Within a hydrogen-like model (on r2SCAN+rVV10's band mass), hydrogen in an interstitial position (H_{i}) in triclinic In5SnSb3Te (P1) (remark: a hydrogen-like estimate) is found to have a defect's deepest level, from the nearer band edge of 0.00 eV and a defect's donor level, below the conduction-band bottom of 0.00 eV.
B on Si's site in SiSeS (P21/c) was studied in r2SCAN+rVV10, against HSE06's band edges, where its defect's deepest level, from the nearer band edge equals 1.02 eV and its dopant acceptor level above the valence-band top equals 1.02 eV.
Within r2SCAN+rVV10, against HSE06's band edges, Na on In's site in InAl2As3 (Cc) is found to have a defect's deepest level, from the nearer band edge of 0.85 eV.
Magnesium substituting for silicon (MgSi) in orthorhombic bismuth metasilicate (Cmc2_1) was studied in r2SCAN, against HSE06's band edges, where its defect's deepest level, from the nearer band edge equals 0.90 eV.